Simulation summary

r2SCAN on HSE06 geometries predicts that the Mo_Hf defect in monoclinic HfO2 (charge -3, spin 1/2, about C1 symmetry, nucleus: O with 3 Hf at 2.08 to 2.14 Å, 2.77 Å from the atom with the most spin) (remark: this charge is never the stable one) has an e²qQ/h for ¹⁷O of 1.44 MHz and a Voronoi spin population of the atom of 0.028 electrons.
r2SCAN on HSE06 geometries gives the (Sn_Si–O_i) defect complex in alpha-quartz SiO2 (P3221) (charge +1, spin 1/2, about C1 symmetry, nucleus: O with 1 O at 1.32 Å and 1 Si at 1.74 Å, 1.32 Å from the atom with the most spin) an e²qQ/h for ¹⁷O of -13.2 MHz and a Voronoi spin population of the atom of 0.397 electrons.
r2SCAN on HSE06 geometries gives Ge on Al's site next to a vacancy of O in alpha-Al2O3 (R-3c) (charge 0, spin 1/2, about C1 symmetry, nucleus: O with 3 Al at 1.81 to 1.92 Å, 2.31 Å from the atom with the most spin) an e²qQ/h for ¹⁷O of 2.54 MHz and a Voronoi spin population of the atom of 0.041 electrons.
r2SCAN on HSE06 geometries gives Sn on In's site next to Zn on Ga's site in InGaZnO4 (P2/m) (Ga and Zn ordered in rows, charge +1, spin 1/2, on the In site with 6 O at a mean 2.19 Å, about Cs symmetry, nucleus: O with 1 Ga at 1.94 Å and 2 Zn at 2.06 to 2.07 Å, with the most spin) an e²qQ/h for ¹⁷O of -8.02 MHz and a Voronoi spin population of the atom of 0.588 electrons.
r2SCAN on HSE06 geometries gives the Al_Ti defect in anatase TiO2 (I41/amd) (charge +1, spin 1, about Cs symmetry, nucleus: O with 3 Ti at 1.91 to 2.00 Å, 2.73 Å from the atom with the most spin, mean of 2 alike) (remark: a lower, rearranged state exists; the sign means little, as η is near 1) an e²qQ/h for ¹⁷O of -0.92 MHz.
r2SCAN on HSE06 geometries predicts that the C_O defect in zincite (ZnO) (charge -1, spin 1/2, about C1 symmetry, nucleus: O with 4 Zn at 1.96 to 2.04 Å, 3.19 Å from the atom with the most spin) has an e²qQ/h for ¹⁷O of -0.21 MHz and a Voronoi spin population of the atom of 0.040 electrons.
HSE06 hybrid DFT gives a vacancy of O next to a vacancy of O in HfSiO4 (I41/amd) (charge -1, spin 1/2, about C1 symmetry, nucleus: O with 1 Si at 1.70 Å and 2 Hf at 2.08 to 2.22 Å, 4.08 Å from the atom with the most spin) (remark: this charge is never the stable one; the sign means little, as η is near 1) an e²qQ/h for ¹⁷O of -2.92 MHz and an asymmetry of the EFG tensor of 0.99.